DFT results

half-Heusler BiNiY, holes by HSE06 + spin-orbit coupling → Seebeck coefficient at 600 K (doping 1e+18 per cm³) 11 μV/K, Seebeck coefficient at 600 K (doping 1e+19 per cm³) 87 μV/K, Seebeck coefficient at 600 K (doping 1e+20 per cm³) 120 μV/K
PbFCl-type CaHCl (P4/nmm), holes by HSE06 + spin-orbit coupling → Seebeck coefficient at 600 K (doping 1e+18 per cm³) 770 μV/K, Seebeck coefficient at 600 K (doping 1e+19 per cm³) 572 μV/K, Seebeck coefficient at 600 K (doping 1e+20 per cm³) 373 μV/K, Seebeck coefficient at 600 K (doping 1e+21 per cm³) 170 μV/K
Cd7ZnTe8 (F-43m), electrons by HSE06 + spin-orbit coupling → Seebeck coefficient at 600 K (doping 1e+18 per cm³) -297 μV/K, Seebeck coefficient at 600 K (doping 1e+19 per cm³) -127 μV/K
GaZnAsS (R3m), holes by r2SCAN + spin-orbit coupling → Seebeck coefficient at 600 K (doping 1e+18 per cm³) 514 μV/K, Seebeck coefficient at 600 K (doping 1e+19 per cm³) 322 μV/K, Seebeck coefficient at 600 K (doping 1e+20 per cm³) 170 μV/K, Seebeck coefficient at 600 K (doping 1e+21 per cm³) 64 μV/K
Ba2OSe (P4/nmm), holes by HSE06 + spin-orbit coupling → Seebeck coefficient at 600 K (doping 1e+18 per cm³) 711 μV/K, Seebeck coefficient at 600 K (doping 1e+19 per cm³) 512 μV/K, Seebeck coefficient at 600 K (doping 1e+20 per cm³) 317 μV/K, Seebeck coefficient at 600 K (doping 1e+21 per cm³) 143 μV/K
NiTaB2 (Pnma), electron transport by r2SCAN + spin-orbit coupling (remark: The undoped crystal's own electrons and holes change the coefficient by 10 μV/K or more up to 10²¹ per cm³ at 300 K, up to 10²¹ at 600 K and up to 10²¹ at 900 K, and the second set's often at heavier doping and lower temperature too. Those values, of which some even have their sign reversed, hang on the overlap, and on giving electrons and holes the same relaxation time. r2SCAN can close a real gap. HSE06 gives these bands no gap) → Seebeck coefficient at 600 K (doping 1e+18 per cm³) 2 μV/K, Seebeck coefficient at 600 K (doping 1e+19 per cm³) 2 μV/K, Seebeck coefficient at 600 K (doping 1e+20 per cm³) 1 μV/K, Seebeck coefficient at 600 K (doping 1e+21 per cm³) -2 μV/K
CuBaN (C2/c), holes by HSE06 + spin-orbit coupling → Seebeck coefficient at 600 K (doping 1e+18 per cm³) 447 μV/K, Seebeck coefficient at 600 K (doping 1e+19 per cm³) 418 μV/K, Seebeck coefficient at 600 K (doping 1e+20 per cm³) 233 μV/K, Seebeck coefficient at 600 K (doping 1e+21 per cm³) 89 μV/K
pyrochlore indium germanate, electron transport by HSE06 + spin-orbit coupling → Seebeck coefficient at 600 K (doping 1e+18 per cm³) -400 μV/K, Seebeck coefficient at 600 K (doping 1e+19 per cm³) -210 μV/K, Seebeck coefficient at 600 K (doping 1e+20 per cm³) -68 μV/K
ZrCa6S8 (Fm-3m), electron transport by r2SCAN + spin-orbit coupling → Seebeck coefficient at 600 K (doping 1e+18 per cm³) -665 μV/K, Seebeck coefficient at 600 K (doping 1e+19 per cm³) -467 μV/K, Seebeck coefficient at 600 K (doping 1e+20 per cm³) -274 μV/K, Seebeck coefficient at 600 K (doping 1e+21 per cm³) -107 μV/K
Cu3VO4 (copper(I) vanadate) (I-42m), holes by r2SCAN + spin-orbit coupling (remark: The undoped crystal's own electrons and holes change the coefficient by 10 μV/K or more up to 10²⁰ per cm³ at 600 K and up to 10²⁰ at 900 K, and the second set's often at heavier doping and lower temperature too. Those values, of which some even have their sign reversed, hang on the gap, and on giving electrons and holes the same relaxation time. r2SCAN usually makes a gap too narrow. HSE06 gives these bands a gap of 1.79 eV) → Seebeck coefficient at 600 K (doping 1e+18 per cm³) -239 μV/K, Seebeck coefficient at 600 K (doping 1e+19 per cm³) 114 μV/K, Seebeck coefficient at 600 K (doping 1e+20 per cm³) 393 μV/K, Seebeck coefficient at 600 K (doping 1e+21 per cm³) 210 μV/K
AgRb2AsS4 (P-1), holes by r2SCAN + spin-orbit coupling → Seebeck coefficient at 600 K (doping 1e+18 per cm³) 749 μV/K, Seebeck coefficient at 600 K (doping 1e+19 per cm³) 551 μV/K, Seebeck coefficient at 600 K (doping 1e+20 per cm³) 354 μV/K, Seebeck coefficient at 600 K (doping 1e+21 per cm³) 164 μV/K
Sr2Ta2O7 (strontium pyrotantalate) (Fd-3m), holes by HSE06 + spin-orbit coupling → Seebeck coefficient at 600 K (doping 1e+18 per cm³) 756 μV/K, Seebeck coefficient at 600 K (doping 1e+19 per cm³) 558 μV/K, Seebeck coefficient at 600 K (doping 1e+20 per cm³) 360 μV/K, Seebeck coefficient at 600 K (doping 1e+21 per cm³) 172 μV/K
Pt3Ga7 (Im-3m), electrons by r2SCAN + spin-orbit coupling (remark: The undoped crystal's own electrons and holes change the coefficient by 10 μV/K or more up to 10²¹ per cm³ at 300 K, up to 10²¹ at 600 K and up to 10²¹ at 900 K, and the second set's often at heavier doping and lower temperature too. Those values, of which some even have their sign reversed, hang on the overlap, and on giving electrons and holes the same relaxation time. HSE06 gives these bands no gap) → Seebeck coefficient at 600 K (doping 1e+18 per cm³) -1 μV/K, Seebeck coefficient at 600 K (doping 1e+19 per cm³) -1 μV/K, Seebeck coefficient at 600 K (doping 1e+20 per cm³) -1 μV/K, Seebeck coefficient at 600 K (doping 1e+21 per cm³) 2 μV/K
PbAgEr (P-62m), holes by r2SCAN + spin-orbit coupling (remark: The undoped crystal's own electrons and holes change the coefficient by 10 μV/K or more up to 10²⁰ per cm³ at 300 K, up to 10²¹ at 600 K and up to 10²¹ at 900 K, and the second set's often at heavier doping and lower temperature too. Those values, of which some even have their sign reversed, hang on the overlap, and on giving electrons and holes the same relaxation time. r2SCAN can close a real gap. In the DFT code and without spin-orbit coupling, HSE06 gives these bands no gap) → Seebeck coefficient at 600 K (doping 1e+18 per cm³) -12 μV/K, Seebeck coefficient at 600 K (doping 1e+19 per cm³) -11 μV/K, Seebeck coefficient at 600 K (doping 1e+20 per cm³) -6 μV/K, Seebeck coefficient at 600 K (doping 1e+21 per cm³) 42 μV/K
Ir2Ba3H12 (P-3m1), holes by r2SCAN + spin-orbit coupling (remark: The holes are so heavy that they may hop rather than move in bands, which the calculation assumes) → Seebeck coefficient at 600 K (doping 1e+18 per cm³) 824 μV/K, Seebeck coefficient at 600 K (doping 1e+19 per cm³) 625 μV/K, Seebeck coefficient at 600 K (doping 1e+20 per cm³) 427 μV/K, Seebeck coefficient at 600 K (doping 1e+21 per cm³) 227 μV/K
Cu2MgSiTe3S (Cm), holes by HSE06 + spin-orbit coupling → Seebeck coefficient at 600 K (doping 1e+18 per cm³) 565 μV/K, Seebeck coefficient at 600 K (doping 1e+19 per cm³) 372 μV/K, Seebeck coefficient at 600 K (doping 1e+20 per cm³) 208 μV/K, Seebeck coefficient at 600 K (doping 1e+21 per cm³) 100 μV/K
Zn2InO2(PO4) (C2/c), electrons by HSE06 + spin-orbit coupling → Seebeck coefficient at 600 K (doping 1e+18 per cm³) -450 μV/K, Seebeck coefficient at 600 K (doping 1e+19 per cm³) -257 μV/K, Seebeck coefficient at 600 K (doping 1e+20 per cm³) -95 μV/K
LiAs (lithium monoarsenide) (P21/c), electron transport by HSE06 + spin-orbit coupling → Seebeck coefficient at 600 K (doping 1e+18 per cm³) -582 μV/K, Seebeck coefficient at 600 K (doping 1e+19 per cm³) -385 μV/K, Seebeck coefficient at 600 K (doping 1e+20 per cm³) -201 μV/K, Seebeck coefficient at 600 K (doping 1e+21 per cm³) -82 μV/K
C5H8LiNO4 (P1), holes by HSE06 + spin-orbit coupling → Seebeck coefficient at 600 K (doping 1e+18 per cm³) 769 μV/K, Seebeck coefficient at 600 K (doping 1e+19 per cm³) 570 μV/K, Seebeck coefficient at 600 K (doping 1e+20 per cm³) 371 μV/K, Seebeck coefficient at 600 K (doping 1e+21 per cm³) 167 μV/K
HfGeO4 (I41/a), electrons by r2SCAN + spin-orbit coupling → Seebeck coefficient at 600 K (doping 1e+18 per cm³) -706 μV/K, Seebeck coefficient at 600 K (doping 1e+19 per cm³) -507 μV/K, Seebeck coefficient at 600 K (doping 1e+20 per cm³) -311 μV/K, Seebeck coefficient at 600 K (doping 1e+21 per cm³) -133 μV/K
La2Be2O5 (C2/c), electrons by r2SCAN + spin-orbit coupling → Seebeck coefficient at 600 K (doping 1e+18 per cm³) -741 μV/K, Seebeck coefficient at 600 K (doping 1e+19 per cm³) -543 μV/K, Seebeck coefficient at 600 K (doping 1e+20 per cm³) -345 μV/K, Seebeck coefficient at 600 K (doping 1e+21 per cm³) -151 μV/K
Cu2Ga2Te3Se (C2), electrons by HSE06 + spin-orbit coupling → Seebeck coefficient at 600 K (doping 1e+18 per cm³) -393 μV/K, Seebeck coefficient at 600 K (doping 1e+19 per cm³) -231 μV/K, Seebeck coefficient at 600 K (doping 1e+20 per cm³) -126 μV/K
Ca4Sb2Te (I-42d), electron transport by HSE06 + spin-orbit coupling → Seebeck coefficient at 600 K (doping 1e+18 per cm³) -749 μV/K, Seebeck coefficient at 600 K (doping 1e+19 per cm³) -551 μV/K, Seebeck coefficient at 600 K (doping 1e+20 per cm³) -353 μV/K, Seebeck coefficient at 600 K (doping 1e+21 per cm³) -163 μV/K
ZnBi2O4 (C2/m), holes by r2SCAN + spin-orbit coupling → Seebeck coefficient at 600 K (doping 1e+18 per cm³) 611 μV/K, Seebeck coefficient at 600 K (doping 1e+19 per cm³) 414 μV/K, Seebeck coefficient at 600 K (doping 1e+20 per cm³) 228 μV/K, Seebeck coefficient at 600 K (doping 1e+21 per cm³) 114 μV/K
stibioclaudetite (SbAsO3), electron transport by r2SCAN + spin-orbit coupling → Seebeck coefficient at 600 K (doping 1e+18 per cm³) -665 μV/K, Seebeck coefficient at 600 K (doping 1e+19 per cm³) -467 μV/K, Seebeck coefficient at 600 K (doping 1e+20 per cm³) -274 μV/K, Seebeck coefficient at 600 K (doping 1e+21 per cm³) -107 μV/K
K2ZnBr4 (potassium tetrabromozincate) (P21), holes by HSE06 + spin-orbit coupling → Seebeck coefficient at 600 K (doping 1e+18 per cm³) 682 μV/K, Seebeck coefficient at 600 K (doping 1e+19 per cm³) 484 μV/K, Seebeck coefficient at 600 K (doping 1e+20 per cm³) 290 μV/K, Seebeck coefficient at 600 K (doping 1e+21 per cm³) 119 μV/K
NiNaIO6 (P312), holes by r2SCAN + spin-orbit coupling (remark: The holes are so heavy that they may hop rather than move in bands, which the calculation assumes) → Seebeck coefficient at 600 K (doping 1e+18 per cm³) 831 μV/K, Seebeck coefficient at 600 K (doping 1e+19 per cm³) 633 μV/K, Seebeck coefficient at 600 K (doping 1e+20 per cm³) 435 μV/K, Seebeck coefficient at 600 K (doping 1e+21 per cm³) 242 μV/K
InMgF5 (C2/c), holes by HSE06 + spin-orbit coupling (remark: The holes are so heavy that they may hop rather than move in bands, which the calculation assumes) → Seebeck coefficient at 600 K (doping 1e+18 per cm³) 848 μV/K, Seebeck coefficient at 600 K (doping 1e+19 per cm³) 650 μV/K, Seebeck coefficient at 600 K (doping 1e+20 per cm³) 452 μV/K, Seebeck coefficient at 600 K (doping 1e+21 per cm³) 256 μV/K
ZrBa6O8 (Fm-3m), holes by HSE06 + spin-orbit coupling → Seebeck coefficient at 600 K (doping 1e+18 per cm³) 774 μV/K, Seebeck coefficient at 600 K (doping 1e+19 per cm³) 576 μV/K, Seebeck coefficient at 600 K (doping 1e+20 per cm³) 380 μV/K, Seebeck coefficient at 600 K (doping 1e+21 per cm³) 194 μV/K
λ-praseodymium borate, electron transport by r2SCAN + spin-orbit coupling → Seebeck coefficient at 600 K (doping 1e+18 per cm³) -738 μV/K, Seebeck coefficient at 600 K (doping 1e+19 per cm³) -539 μV/K, Seebeck coefficient at 600 K (doping 1e+20 per cm³) -342 μV/K, Seebeck coefficient at 600 K (doping 1e+21 per cm³) -152 μV/K
MoY6O12 (R-3), electron transport by HSE06 + spin-orbit coupling (remark: The electrons are so heavy that they may hop rather than move in bands, which the calculation assumes) → Seebeck coefficient at 600 K (doping 1e+18 per cm³) -774 μV/K, Seebeck coefficient at 600 K (doping 1e+19 per cm³) -576 μV/K, Seebeck coefficient at 600 K (doping 1e+20 per cm³) -377 μV/K, Seebeck coefficient at 600 K (doping 1e+21 per cm³) -174 μV/K
BaB4O7 (Pnma), holes by HSE06 + spin-orbit coupling → Seebeck coefficient at 600 K (doping 1e+18 per cm³) 778 μV/K, Seebeck coefficient at 600 K (doping 1e+19 per cm³) 580 μV/K, Seebeck coefficient at 600 K (doping 1e+20 per cm³) 381 μV/K, Seebeck coefficient at 600 K (doping 1e+21 per cm³) 179 μV/K